Simulation summary

Q: What does r²SCAN give for the Mn_Co-N_i pair in cubic cobalt metal (Co) in Fm-3m (supercell, N_sites = 108)?
A: The d(Mn–N) in the lowest-energy structure found is 1.91 Å.